{"compound": "intermetallic MnPt2Zn", "space_group": "R-3m, #166", "method": "MACE-MPA-0 (machine-learned potential)", "ΔEf [eV/atom]": -0.5}
{"compound": "tantalum tungsten silicide Ta6WSi", "space_group": "Pm-3, #200", "method": "SevenNet-0 (machine-learned potential)", "ΔEf [eV/atom]": -0.2}
{"compound": "Ca2Au4Zn3Ga", "space_group": "P-4m2", "method": "PBEsol", "ΔEf [eV/atom]": -0.5}
{"compound": "scandium titanium nitride Sc2TiN3", "space_group": "Cmcm, #63", "method": "r²SCAN", "ΔEf [eV/atom]": -2.1}
{"compound": "intermetallic Hf4Ta4MnRu7", "space_group": "P-43m, #215", "method": "HSE06", "remark": "doubtful: it includes the strain energy of another functional's geometry", "ΔEf [eV/atom]": -0.6}
{"compound": "intermetallic Ta2W3Ti2", "space_group": "R-3m, #166", "method": "HSE06", "ΔEf [eV/atom]": 0.0}
{"compound": "Fe3Pt12Al", "space_group": "P4/mmm", "method": "PBEsol", "remark": "not the ground state", "ΔEf [eV/atom]": -0.3}
{"compound": "SrPb3Po4", "space_group": "Pm-3m, #221", "method": "HSE06", "ΔEf [eV/atom]": -0.7}
{"compound": "calcium aluminum bismuth oxide Ca2AlBiO6", "space_group": "Fm-3m, #225", "method": "PBEsol", "ΔEf [eV/atom]": -2.3}
{"compound": "Sn2BiSbTe5", "space_group": "P1, #1", "system": "ordered P1 structure with 33% unlike-atom pairs", "method": "PET-OMat-S (machine-learned potential)", "ΔEf [eV/atom]": -0.2}
{"compound": "HfNb5MoN7", "space_group": "I4mm", "method": "r²SCAN", "ΔEf [eV/atom]": -1.2}
{"compound": "intermetallic Y2Au6Al", "space_group": "C2/m, #12", "method": "LDA", "remark": "doubtful: it includes the strain energy of another functional's geometry", "ΔEf [eV/atom]": -0.7}
{"compound": "Mg3HgS2Se2", "space_group": "R3m, #160", "method": "SevenNet-0 (machine-learned potential)", "ΔEf [eV/atom]": -1.0}
{"compound": "intermetallic NiAl2Cu5", "space_group": "Pmmm, #47", "method": "r²SCAN", "ΔEf [eV/atom]": -0.2}
{"compound": "MgHF", "space_group": "P4/nmm, #129", "method": "RPA@r2SCAN", "ΔEf [eV/atom]": -1.9}
{"compound": "CdIrSn2", "space_group": "Cmcm", "method": "PET-OMat-S (machine-learned potential)", "ΔEf [eV/atom]": -0.2}
{"compound": "intermetallic Ti2IrRh5", "space_group": "I4/mmm, #139", "method": "LDA", "remark": "doubtful: it includes the strain energy of another functional's geometry", "ΔEf [eV/atom]": -0.7}
{"compound": "Ag3PO4", "space_group": "Pnma", "method": "MACE-MPA-0 (machine-learned potential)", "ΔEf [eV/atom]": -1.2, "experiment": "Ag3PO4 (P-43n): formation enthalpy -988.31 kJ/mol"}
{"compound": "Hg2SeTe", "space_group": "I-42m", "method": "MACE-MPA-0 (machine-learned potential)", "ΔEf [eV/atom]": -0.2}
{"compound": "indium gallium oxide In3GaO", "space_group": "Pm-3m, #221", "method": "PBEsol", "ΔEf [eV/atom]": -0.2}
{"compound": "Cd2Pb2SeTe3", "space_group": "Amm2", "method": "r²SCAN", "ΔEf [eV/atom]": -0.4}
{"compound": "lead bismuth iodide Pb2BiI", "space_group": "R-3m, #166", "method": "PBEsol", "ΔEf [eV/atom]": -0.3}
{"compound": "hafnium tungsten boride HfWB2", "space_group": "Amm2, #38", "method": "PBEsol", "ΔEf [eV/atom]": -0.7}
{"compound": "ordered Si0.5Ge0.5S2", "space_group": "P1, #1", "method": "MACE-MPA-0 (machine-learned potential)", "ΔEf [eV/atom]": -0.5}